Calculated properties

r2SCAN+rVV10 predicts that a short-circuited TaN(111)/Hf0.5Zr0.5O2(001)/TaN(111) capacitor with a polar Pca2_1 film and Ta-terminated electrodes (8 cation planes thick, ordered alloy, rock-salt TaN strained to fit the film, abrupt single-domain model, polarization counted from cubic fluorite, with 1/2 N added for each outermost cation at its top interface, polarized away from the top interface, at the interface that the polarization points toward) (remark: not checked against measurements; an electrode reconstructed) has a Hf(film)–Ta(electrode) contacts per unit interface area of 15.1 per nm², a minimum distance between Hf in the film and Ta in the electrode of 2.91 angstrom and a mean interfacial bond length between film Hf and electrode Ta of 3.35 angstrom.